Calculated properties

Pb$_{3}$Ga$_{10}$GeO$_{20}$ (C2/m); r²SCAN; static k value 20.8
BaTeO3 (P21/c); r²SCAN; static k value 9.4 [experiment: BaTeO3 (phase not stated): static permittivity 10 (ceramic, microwave frequency)]
karrooite (MgTi$_{2}$O$_{5}$); r²SCAN; static k value 23.4 [experiment: static permittivity 16 (pseudobrookite type, ceramic, 293 K, at 1 MHz)]
Ruddlesden-Popper K$_{3}$Ni$_{2}$F$_{7}$; r2SCAN+U and HSE06; static k value 6.0
AgNb$_{2}$F$_{12}$ (P$\bar{1}$); r2SCAN+rVV10 and HSE06; static k value 6.3
GaTaO$_{4}$ (Pnc2); r²SCAN; static k value 22.8
C1 F1 K1 O3 Zn1 (P-6c2, #188); r²SCAN; static k value 6.5
Li$_{2}$NbF$_{6}$ (P$\bar{3}$1m); r2SCAN and HSE06; static k value 7.9